Crystal  Symmetry  Method  Remark  Energy of formation [eV/atom]
AuSn₂Sb  R3̄m  MACE-MPA-0 (machine-learned potential)  -  -0.08
Hf2TaAg  Ama2  PBEsol  -  0.07
Co₅Pd₃  P3m1  BEEF-vdW  doubtful: it includes the strain energy of another functional's geometry  0.10
PdNi₃  R3̄m  LDA  doubtful: it includes the strain energy of another functional's geometry  0.10
Zr₄InC₂S  P6̄m2  SevenNet-0 (machine-learned potential)  -  -1.03
ZnSnGeO₅  C2/c  LDA  doubtful: it includes the strain energy of another functional's geometry  -1.87
Cu₃In  P6₃/mmc  TM  doubtful: it includes the strain energy of another functional's geometry  -0.03
Ti₄Co  I4/m  BLYP  doubtful: it includes the strain energy of another functional's geometry  -0.16
PdCuAgAu₅  C2/c  PET-OMAD-S (machine-learned potential)  -  -0.05
Ta₂GaC  R3m  PBEsol  -  -0.58
SrPd2Au4  I4/mmm  r²SCAN+SOC  doubtful: it includes the strain energy of another functional's geometry  -0.46
YZrP₂  R3̄m  r2SCAN  -  -1.71
Ti₃Ir₂Pd  P4/mmm  HSE06  doubtful: it includes the strain energy of another functional's geometry  -0.87
Sc₂Cu₂Sn  P4/mbm  TM  doubtful: it includes the strain energy of another functional's geometry  -0.48
BaLaPd₂Ga₂  P3̄m1  MACE-MPA-0 (machine-learned potential)  -  -0.74
Sn₃S₅Se  Cm  r²SCAN+D3(BJ)  -  -0.55